DFT results

Compound	Space group	Method	ΔE_f [eV/atom]
Lu2ScAlO6	P21/c	r²SCAN	-3.70